DFT results

crystal; functional; remark; result
the reaction CH3C(C)CH* → CH2C(C)CH* + H* on Ru(10-15); rev-vdW-DF2; -; "C-H distance in the transition state (breaking bond) 1.50 Å; magnitude of the transition state's imaginary frequency (rigid slab) 750 cm-1; net Bader charge on the adsorbate in the transition state -0.87 e; zero-point correction to the forward barrier -0.15 eV"
reaction CH3C* + O* → CH2C* + OH* on the Mo(111) surface; rev-vdW-DF2; -; "C-H distance in the transition state (breaking bond) 1.40 Å; H-O distance in the transition state (forming bond) 1.25 Å; magnitude of the transition state's imaginary frequency (rigid slab) 1538 cm-1; net Bader charge on the adsorbate in the transition state -1.86 e; zero-point correction to the forward barrier -0.13 eV"
reaction CH2CHC(O)CHCCC* + O* → CH2CC(O)CHCCC* + OH* on the Ir(211) surface; rev-vdW-DF2; the barrier may be far too high, as the path may not begin at the reactant's lowest pose; "C-H distance in the transition state (breaking bond) 1.52 Å; H-O distance in the transition state (forming bond) 1.38 Å; magnitude of the transition state's imaginary frequency (rigid slab) 1573 cm-1; net Bader charge on the adsorbate in the transition state -1.43 e; zero-point correction to the forward barrier -0.20 eV"
CH3NCCH2_ads → CH2CNCH2_ads + H_ads on silicon-terminated CoSi2(111); rev-vdW-DF2; -; "C-H distance in the transition state (breaking bond) 1.77 Å; magnitude of the transition state's imaginary frequency (rigid slab) 480 cm-1; net Bader charge on the adsorbate in the transition state -1.75 e; zero-point correction to the forward barrier -0.16 eV"